* reaction [WOCl(OH)₂(H₂O)₂](aq) ⇌ [WOCl(OH)₃(H₂O)]⁻(aq) + H⁺(aq): r2SCAN-D4/SMD//B3LYP-D4 with no outer waters and a literature proton hydration energy (remark: the same calculation in ωB97M-V/SMD missed its lab check; the method's mean absolute error on like measurements is 4.0 log units) −log₁₀ Ka (T = 25 °C) 2.5
* TaN (P-6m2), free-standing 2.94 nm thick (11-20) film, 20 atomic layers, 300 K, current along [1-100]: PBEsol on rescaled r2SCAN geometries (remark: not checked against measurements) width-normalized ballistic conductance 3.98 G₀/nm, ballistic conductance per unit area 0.105 ×10¹⁵ S/m², ballistic G/A as a fraction of the bulk value 2.27, ratio of electrical conductivity to that of the bulk for a common constant relaxation time 1.41, majority-spin fraction of the ballistic conductance 66 %
* Ga on Si's site near the interface of SiO2 on the polar faces of GaN, 3.5 Å into the amorphous SiO2 from interface 1, the Ga face, (0001), of GaN against SiO2, at a site bonded to 4 O: HSE06 (remark: one site in one model; shallow levels aren't counted) equilibrium trap charge state with the Fermi level at Ev of GaN 0.00 e, lowest-energy charge state with the Fermi level at the GaN CBM -1 e
* oxygen interstitial (O_i) in a-InGaZnO₄ quenched at a rate of 270 K/ps, at a site where it rests at charge 0 as a peroxide ion, with O bonded to In at 2.15 Å, In at 2.21 Å, Zn at 2.36 Å, and O bonded to Zn at 1.99 Å, Zn at 2.12 Å, Fermi level at the conduction band minimum, against ½O2: HSE06 (remark: a learned potential made the glass; not checked against measurements, and a related check on crystals missed; a single hole may be bound too weakly; one site in one model; a lower form of another sort isn't counted) E^f (q = -1) 0.34 eV